DFT results

r²SCAN gives an Au-on-Ir substitution (Au_Ir) in L12 TiIr3 [Pm-3m] (1 in 24) a unit-cell edge length a of 3.858 Å, an avg. dopant–NN distance (12 neighbors) of 2.762 Å and a relative change in mean atomic volume of 0.544 %.
r²SCAN gives rhombohedral KNbO3 [R3m] a unit-cell edge length a of 5.680 Å and a unit cell dimension c of 6.985 Å.
r²SCAN predicts that a Hf-on-Ca substitution (Hf_Ca) (7-fold site) in calcium digermanide (CaGe2) [P-3m1] (1 in 12) has a unit-cell edge length a of 3.976 Å, a unit cell dimension c of 20.37 Å, an avg. dopant–NN distance (7 neighbors) of 2.859 Å and a relative change in mean atomic volume of -1.752 %.
r²SCAN predicts that Si substituting for C in V4AlC2P [P-6m2] (1 in 8) has a unit-cell edge length a of 3.030 Å, a unit cell dimension c of 11.94 Å, an avg. dopant–NN distance (6 neighbors) of 2.230 Å and a relative change in mean atomic volume of 3.596 %.